{"formula": "Y2C on AlGaN2(0001)", "xc": "r2SCAN with HSE06 band edges", "remark": "this method failed its lab check", "electron barrier height [eV]": 1.55, "hole barrier height [eV]": 2.64}
{"formula": "P63/mmc Dy(10-10) on P4/mmm TlAlF4(001)", "xc": "r2SCAN+rVV10 with HSE06 band edges", "remark": "this method failed a lab check: a barrier's change between two metals on one substrate; 4f levels left out", "electron barrier height [eV]": 0.41, "hole barrier height [eV]": 4.86}
{"formula": "rock salt-structured KBr(001) with a Mo(110) overlayer", "xc": "r2SCAN+rVV10 with HSE06 band edges", "electron barrier height [eV]": 1.39}
{"formula": "tetragonal SnF₄(001) contacted by tetragonal Pt₂Si(100)", "xc": "r2SCAN+rVV10 with HSE06 band edges", "remark": "this method failed a lab check: a barrier's change between two metals on one substrate", "electron barrier height [eV]": 0.05, "hole barrier height [eV]": 5.50}
{"formula": "P4/mmm TiAlN2(001) [rock salt (100)] on P63mc InN(11-20)", "xc": "r2SCAN+rVV10 with HSE06 band edges", "remark": "this method failed a lab check: a barrier's change between two metals on one substrate", "electron barrier height [eV]": -0.87, "hole barrier height [eV]": 1.56}
{"formula": "cubic La₂Hf₂O₇(110) contacted by cubic YB₁₂(110)", "xc": "r2SCAN+rVV10 with HSE06 band edges", "remark": "this method failed a lab check: a barrier's change between two metals on one substrate", "electron barrier height [eV]": 1.80, "hole barrier height [eV]": 4.10}
{"formula": "orthorhombic perovskite-structured LaScO₃(100) with a Ca(111) overlayer", "xc": "r2SCAN+rVV10 with HSE06 band edges", "electron barrier height [eV]": 1.25}
{"formula": "Cr on an InGaP₂(110) substrate", "xc": "r2SCAN with HSE06 band edges", "remark": "this method failed a lab check: a barrier's change between two contacts on one III–V crystal; this method failed a lab check: a barrier's change between two nitrides or other such compounds on Si or Ge", "electron barrier height [eV]": 0.73, "hole barrier height [eV]": 1.00}